Computed values

A freestanding sheet of In2S3 (parallel-stacked bilayer, S on top of S) was studied in PBE+D3(BJ), where its IP equals 6.82 eV. A freestanding sheet of GaSe was studied in PBEsol+D3(BJ), where its IP equals 5.81 eV. LaYH2O4 (#2) (superlattice period 2 + 2) was studied in PBEsol, where its ΔHf equals -2.69 eV atom⁻¹. Within PW91, cristobalite-like GeSe2 (#122) is found to have a mh* (harmonic average over directions) of 0.402 m0. Within r²SCAN, MgCuO2 (#187) is found to have a density of states N(E) averaged over approximately EF ± 0.4 eV of 0.394 states/eV per atom. A sheet of PbSb2Te4 (two layers, parallel, Te over Sb) was studied in HSEsol, where its calculated Eg (direct) equals 0.738 eV. Within PBEsol, Cr2RhCo (#225) is found to have a density of states N(E) averaged over approximately EF ± 0.4 eV of 1.177 states/eV per atom, a spin polarization near the Fermi level of 64.68 % and a largest local spin magnetic moment μ_spin of 2.017 μB. ScAlO3 (Pm-3m) was studied in PBEsol, where its mh* (harmonic average over directions) equals 0.629 m0, its modulus of rigidity (Hill average) equals 139.1 GPa, its Young's modulus E in the Hill approximation equals 343.9 GPa, its stiffness matrix element C11 equals 422.2 GPa, its stiffness matrix element C12 equals 114.2 GPa and its stiffness matrix element C44 equals 130.1 GPa. When ScAlO3 (perovskite, Pnma) is measured, the shear modulus is 140 GPa (isotropic aggregate).